r2SCAN+D3(BJ) run on GaIn₃Se₃Te (space group Pm, #6), -2.25% (001) biaxial strain, out-of-plane dimension fixed finished: mean nearest-neighbour distance = 2.578 Å, shortest Ga–neighbor distance in the first coordination shell = 2.460 Å, first-shell Ga bond distance (max.) = 2.619 Å
MACE-MPA-0 (machine-learned potential) run on Li₂PdPtZn₄ (space group R3̄m, #166) (remark: without LO-TO splitting) finished: maximum zone-center phonon frequency (no LO-TO splitting) = 347 cm-1
DFT-PBEsol run on Li2PbSi (space group P63/mmc), at 0.5 GPa finished: lattice parameter a = 4.824 Å, lattice parameter c = 8.486 Å, volumetric mass density = 4.839 g cm⁻³, mean nearest-neighbour distance = 2.778 Å, shortest Si–neighbor distance in the first coordination shell = 2.785 Å, first-shell Si bond distance (max.) = 3.111 Å
PET-OMat-S (machine-learned potential) run on C₅NbTa₂Ti₂ (space group R3m, #160), ε = -3% along [11̄00], all other strain components zero finished: E_strain = 16.58 meV per atom, uniaxial tensile stress (negative in compression) = -16.76 GPa
PET-OMat-S (machine-learned potential) run on AlB₂N₄Sc (space group Pm, #6) (remark: without LO-TO splitting) finished: maximum zone-center phonon frequency (no LO-TO splitting) = 1180 cm-1
DFT-r2SCAN run on Cl₃NSr₃ (space group Pm3̄m, #221) finished: CBM effective mass = 0.45 mₑ
DFT-PBE run on HO₂Ta (space group P4/mmm, #123) finished: volume per atom = 14.4 Å^3/atom
SevenNet-0 (machine-learned potential) run on ZrNF (zirconium nitride fluoride) (space group P4/nmm, #129) finished: configurational energy (F4̄3m ordering taken as zero) = -185.5 meV per atom